First-principles data

Within r²SCAN, Ge on Zr's site next to Ta on Zr's site in monoclinic ZrO2 (space group P21/c) (in its lowest form at each charge) (remark: its two charges lie on unlike sites or axes; not checked against measurements) is found to have a transition level above valence band (+1/-1) of 2.91 eV, a pressure coefficient of the transition level's height above the valence band (+1/-1) of 39 meV/GPa and a pressure coefficient of the transition level's depth below the conduction band (+1/-1) of -38 meV/GPa.

Within r²SCAN, Vac_Ga–Mg_Ga in beta-gallium sesquioxide (on the Ga site with 4 O neighbours at a mean 1.84 Å and the Ga site with 4 O neighbours at a mean 1.84 Å, net spin 1 μB at charge +1 and 2 μB at charge 0, in a metastable form at charge 0) (remark: the same atoms are lower as another defect; one charge is never the lowest (negative U); the pair isn't bound at some charges; this method missed its lab check) is found to have a transition level above valence band (+1/0) of 0.56 eV and a transition level below conduction band (+1/0) of 2.47 eV.

Within DD-PBE0 on r²SCAN geometries, one extra Sc atom in 7% F fluorosilicate glass (SiOF) (mean over cells' lowest sites) (remark: not checked against measurements; the glass is a bond-switching model) is found to have a transition level above valence band (+3/+2) of 3.86 eV, a transition level above valence band (+2/+1) of 5.58 eV and a transition level above valence band (+1/0) of 7.76 eV.

H_i–As_Ga in gallium monoarsenide (net spin 1 μB at charge 0 and 0 μB at charge -1) was studied in HISS (remark: one charge is never the lowest (negative U); this method missed its lab check), where its transition level above valence band (0/-1) equals 1.28 eV and its transition level below conduction band (0/-1) equals 0.44 eV.

The point defect Rh_Y in rhombohedral yttrium oxide fluoride was studied in DD-RSH-CAM (remark: less sure for a partly filled d or f shell; the host's gap may be too wide), where its transition level above valence band (+2/+1) equals 2.62 eV, its transition level below conduction band (+2/+1) equals 5.90 eV, its transition level above valence band (+1/0) equals 2.95 eV, its transition level below conduction band (+1/0) equals 5.58 eV, its transition level above valence band (0/-1) equals 3.72 eV and its transition level below conduction band (0/-1) equals 4.80 eV.

Ta_Hf–Mg_Hf in hafnium zirconate (space group Pc) (an ordered alloy, in its lowest form at each charge) was studied in DD-r²SCAN (remark: its two charges lie on unlike sites or axes; not checked against measurements), where its transition level above valence band (-1/-2) equals 5.35 eV, its pressure coefficient of the transition level's height above the valence band (-1/-2) equals 19 meV/GPa and its pressure coefficient of the transition level's depth below the conduction band (-1/-2) equals -5 meV/GPa.

The point defect H_F in beta-yttrium(III) fluoride (on the 8d site with 3 Y + 8 F neighbours at a mean 2.55 Å) was studied in r²SCAN with HSE06 band edges (remark: an unsure finite-size correction; the carriers may be the host's own; a charge may not be stable; the host's gap may be too narrow), where its transition level above valence band (-2/-3) equals 9.61 eV, its transition level below conduction band (-2/-3) equals 0.65 eV, its transition level above valence band (-3/-4) equals 9.91 eV and its transition level below conduction band (-3/-4) equals 0.35 eV.

Within DD-RSH-CAM, the point defect Bi_Sc in ScAl7N8 (space group Cm) (an ordered alloy) (remark: spin-orbit coupling matters here, and is left out; a charge may not be stable) is found to have a transition level above valence band (0/-1) of 5.41 eV, a transition level below conduction band (0/-1) of 0.60 eV, a transition level above valence band (-1/-2) of 5.62 eV and a transition level below conduction band (-1/-2) of 0.39 eV.